DFT results

| crystal | symmetry | method | result |
|---|---|---|---|
| Fe6La2SrSi6 | I4/mmm | r2SCAN | mean Bader charge (Sr) 1.36 e; mean Bader charge (La) 1.49 e; mean Bader charge (Fe) -0.02 e; mean Bader charge (Si) -0.71 e |
| FeNiLa3S7 | P63 | r2SCAN | mean Bader charge (La) 1.95 e; mean Bader charge (Ni) 0.83 e; mean Bader charge (Fe) 1.22 e; mean Bader charge (S) -1.13 e |
| ZnNi15Mn4 | P4/mmm | r2SCAN | mean Bader charge (Mn) 0.68 e; mean Bader charge (Ni) -0.20 e; mean Bader charge (Zn) 0.31 e |
| Bi2Pd3Te2 | C2/m | r2SCAN | mean Bader charge (Pd) -0.32 e; mean Bader charge (Bi) 0.55 e; mean Bader charge (Te) -0.08 e |
| Zr4C2S | R-3m | r2SCAN | mean Bader charge (Zr) 1.46 e; mean Bader charge (C) -2.22 e; mean Bader charge (S) -1.39 e |
| Ca2ZnSb2 | Ibam | r²SCAN+rVV10 | mean Bader charge (Ca) 1.42 e; mean Bader charge (Zn) 0.10 e; mean Bader charge (Sb) -1.47 e |
| Ti4Gd2O11 | C2/c | r2SCAN | mean Bader charge (Gd) 2.24 e; mean Bader charge (Ti) 2.30 e; mean Bader charge (O) -1.25 e |
| Ag2LaBa | P4/mmm | r2SCAN | mean Bader charge (Ba) 1.11 e; mean Bader charge (La) 1.35 e; mean Bader charge (Ag) -1.23 e |
| ZrY3 | P-6m2 | r2SCAN | mean Bader charge (Y) 0.38 e; mean Bader charge (Zr) -1.09 e |
| Ga2Ru2YC | P4/mmm | r2SCAN | mean Bader charge (Y) 1.73 e; mean Bader charge (Ru) -0.19 e; mean Bader charge (Ga) -0.15 e; mean Bader charge (C) -1.05 e |
| Zn2Sr | Imma | r2SCAN | mean Bader charge (Sr) 1.30 e; mean Bader charge (Zn) -0.65 e |
| Zn9Ni2Ca3 | Immm | r2SCAN | mean Bader charge (Ca) 1.36 e; mean Bader charge (Ni) -0.50 e; mean Bader charge (Zn) -0.34 e |
| CuY2Ge2O8 | Cm | r²SCAN+U | mean Bader charge (Y) 2.30 e; mean Bader charge (Cu) 1.17 e; mean Bader charge (Ge) 2.46 e; mean Bader charge (O) -1.34 e |
| Mg4ZrTa3N8 | R-3m | r2SCAN | mean Bader charge (Mg) 1.73 e; mean Bader charge (Zr) 2.19 e; mean Bader charge (Ta) 2.29 e; mean Bader charge (N) -2.00 e |
| MnGa2S4 | Pm | r2SCAN | mean Bader charge (Mn) 1.22 e; mean Bader charge (Ga) 1.31 e; mean Bader charge (S) -0.96 e |
| MgBi2Ra3O9 | P-3m1 | r2SCAN | mean Bader charge (Ra) 1.63 e; mean Bader charge (Bi) 2.53 e; mean Bader charge (Mg) 1.78 e; mean Bader charge (O) -1.30 e |
| ZnAg2SrF6 | P21/c | r2SCAN | mean Bader charge (Ag) 0.77 e; mean Bader charge (Sr) 1.70 e; mean Bader charge (Zn) 1.52 e; mean Bader charge (F) -0.79 e |
| CuCo2Si2 | P4/mbm | r2SCAN | mean Bader charge (Co) -0.54 e; mean Bader charge (Cu) 0.15 e; mean Bader charge (Si) 0.47 e |
| Na2FeSn(PO4)3 | C2 | r²SCAN+U | mean Bader charge (Na) 0.90 e; mean Bader charge (Fe) 2.08 e; mean Bader charge (Sn) 2.77 e; mean Bader charge (P) 3.90 e; mean Bader charge (O) -1.53 e |
| PuPa2O7 | R-3m | r2SCAN | mean Bader charge (Pa) 3.01 e; mean Bader charge (Pu) 2.50 e; mean Bader charge (O) -1.22 e |
| TaCrS4 | P2/m | r²SCAN+rVV10 | mean Bader charge (Cr) 1.38 e; mean Bader charge (Ta) 2.21 e; mean Bader charge (S) -0.90 e |
| C4H2Cl2N2S | P21/c | r²SCAN+rVV10 | mean Bader charge (C) 0.42 e; mean Bader charge (H) 0.10 e; mean Bader charge (N) -1.40 e; mean Bader charge (S) 1.28 e; mean Bader charge (Cl) -0.20 e |
| Zn2TeF8 | C2/m | r2SCAN | mean Bader charge (Zn) 1.54 e; mean Bader charge (Te) 2.80 e; mean Bader charge (F) -0.74 e |
| UCuNaS3 | Cmcm | r2SCAN | mean Bader charge (Na) 0.89 e; mean Bader charge (Cu) 0.43 e; mean Bader charge (U) 2.07 e; mean Bader charge (S) -1.13 e |
| InBiSeS2 | P21/m | r²SCAN+rVV10 | mean Bader charge (Bi) 1.31 e; mean Bader charge (In) 1.33 e; mean Bader charge (Se) -0.87 e; mean Bader charge (S) -0.89 e |
| GaPtTi | P63/mmc | r2SCAN | mean Bader charge (Ti) 1.39 e; mean Bader charge (Pt) -1.64 e; mean Bader charge (Ga) 0.25 e |
| AcY2Na3S6 | C2/m | r2SCAN | mean Bader charge (Na) 0.87 e; mean Bader charge (Y) 2.04 e; mean Bader charge (Ac) 2.05 e; mean Bader charge (S) -1.46 e |
| CrMn3Te4 | P-3m1 | r2SCAN | mean Bader charge (Mn) 0.99 e; mean Bader charge (Cr) 0.95 e; mean Bader charge (Te) -0.98 e |
| Cm(NO3)(OH)2 | P21 | r²SCAN+rVV10 | mean Bader charge (Cm) 2.22 e; mean Bader charge (N) 0.91 e; mean Bader charge (H) 0.60 e; mean Bader charge (O) -0.87 e |
| Cu2Ni7La3 | R-3m | r2SCAN | mean Bader charge (La) 1.24 e; mean Bader charge (Ni) -0.47 e; mean Bader charge (Cu) -0.23 e |
| BeFeSi | I4mm | r2SCAN | mean Bader charge (Fe) -1.29 e; mean Bader charge (Be) 1.58 e; mean Bader charge (Si) -0.29 e |
| Ca2InGa2 | C2/m | r2SCAN | mean Bader charge (Ca) 1.35 e; mean Bader charge (In) -0.57 e; mean Bader charge (Ga) -1.06 e |